Simulation summary

With the study of a defect (r2SCAN+rVV10, against HSE06's band edges), we obtain for sodium at an interstitial site (Na_i) in MgTe3Zn2 in Cc, #9 a defect's formation energy in mid-gap, under the growth that favours it of 0.85 eV and an interstitial's formation energy in mid-gap, from its element of -0.33 eV.